Computed values

compound & system & theory & surface energy σ [J m⁻²] \\
\hline
Heusler Ni$_{2}$NbSn & (111) surface plane, spin polarization neglected & DFT (r2SCAN) & 1.5 \\